Simulation summary

1. Ga₂VZr₆ (P-62m), (10-10) face, 19.6 Å film: HSE06 (remark: doubtful: it includes the strain energy of another functional's geometry) specific surface energy 1.78 J/m²
2. Au8Sn (I4/mmm): r2SCAN formation energy 0.01 eV per atom
3. Hf₂N (P-3m1), (11-20) face, 14.4 Å film: r2SCAN+SOC specific surface energy 2.38 J/m²
4. PtIr₃Hf₁₂ (Fm-3): r2SCAN-L (remark: doubtful: it includes the strain energy of another functional's geometry) formation energy -0.44 eV per atom
5. Ga₅Rh₃ (P-1), gallium-site aluminum (site 2 of 5), 1 in 20: mTASK mean density of states in a window of roughly ±0.4 eV centred on E_F 0.238 states/eV per atom
6. Sn₂BaGe₂ (I4/mmm), barium-site cesium, 1 in 5: r2SCAN mean density of states in a window of roughly ±0.4 eV centred on E_F 0.354 states/eV per atom
7. OsMgO₄ (Cmmm): SevenNet-0+D3(BJ) (machine-learned potential) volume 11.0 A^3/atom
8. Sn₂GeSSe₅ (Cm): vdW-DF3-opt1 volume 24.2 A^3/atom
9. Zr5NO2 (C2/c): r2SCAN volume 15.0 A^3/atom
10. SnAl₃IrY₃Ge (P3), neutral yttrium monovacancy, 27-atom cell: LDA mean density of states in a window of roughly ±0.4 eV centred on E_F 0.298 states/eV per atom
11. In₄P₃Sb (Pmm2): HSE06 computed max. energy gap near E_F 0.554 eV, computed HOMO-LUMO energy gap ΔE_HL 0.554 eV
12. A15 RhCr₃, chromium-site vanadium, 1 in 24: PBEsol (remark: doubtful) cell spin magnetic moment 0.469 μ_B, maximum spin magnetic moment on a single atom 0.390 μ_B
13. Au₃In (Fm-3m): PBEsol+SOC (remark: doubtful: it includes the strain energy of another functional's geometry) enthalpy of mixing ΔH_mix with respect to pure Im-3m gold and Im-3m indium -115.0 meV per atom
14. SnTaK₂O₆ (Fm-3m), neutral tin interstitial, 30-atom cell, from the pure elements: MACE-MPA-0 (machine-learned potential) (remark: doubtful) E_f 0.03 eV
15. SnAl₃Pt₄La₂ (P-4m2), neutral platinum monovacancy (site 1 of 3), 30-atom cell: r2SCAN mean density of states in a window of roughly ±0.4 eV centred on E_F 0.507 states/eV per atom
16. TaCu (P4/nmm): PBEsol elastic stiffness coefficient c13 156.6 GPa, elastic stiffness coefficient c33 243.2 GPa, elastic stiffness coefficient c44 79.56 GPa, Voigt-Reuss-Hill Poisson ratio ν_VRH 0.395, v_L (polycrystal) 4.231 km s⁻¹, polycrystalline transverse sound velocity 1.765 km s⁻¹